Simulation summary

At the BLYP level, Pd1 Pt1 Te6 Zn1 in P312 shows an average DOS within approximately ±0.2 eV of the Fermi level of 0.476 states/eV per atom.